{"formula": "W2N (tungsten nitride)", "sg": "P-31m, trigonal", "xc": "DFT (LDA)", "remark": "doubtful: it includes the strain energy of another functional's geometry", "formation energy from the elements [eV atom⁻¹]": -0.3, "lab value": "W2N (Fm-3m): formation enthalpy = -71 kJ/mol (298 K)"}
{"formula": "Ir-Co-Al compound Ir3Co3Al2", "sg": "P-6m2, hexagonal", "xc": "DFT (r2SCAN)", "remark": "doubtful: it includes the strain energy of another functional's geometry", "formation energy from the elements [eV atom⁻¹]": -0.3}
{"formula": "Ta3Nb2VN6 (tantalum niobium vanadium nitride)", "sg": "Pm, monoclinic", "xc": "PET-OMat-S (machine-learned potential)", "formation energy from the elements [eV atom⁻¹]": -1.2}
{"formula": "Ag3Bi2PS6", "sg": "P-3m1, trigonal", "xc": "DFT-PBEsol", "formation energy from the elements [eV atom⁻¹]": -0.2}